First-principles data

In4Te3 (Pnnm, orthorhombic); r²SCAN+rVV10; In 5s electron count per atom (filled states) 1.3; indium 5s band centre (filled states only, valence band top at zero) -4.96 eV; In 5p electron count per atom (filled states) 1.6; Te 5s electron count per atom (filled states) 1.7; tellurium 5s band centre (filled states only, valence band top at zero) -11.32 eV; Te 5p electron count per atom (filled states) 4.3
Ba4Mn3CmO12 (C2/m, monoclinic); r²SCAN+U; occupation number n_5f per Cm atom 6.9; occupied Cm 5f band center relative to the VBM -1.83 eV; O 2p electron count per atom (filled states) 5.0; oxygen 2p band centre (filled states only, valence band top at zero) -2.54 eV